[r²SCAN+U+rVV10] triclinic AgMn2Cl8 [P-1]: formation energy from the elements = -1.0 eV per atom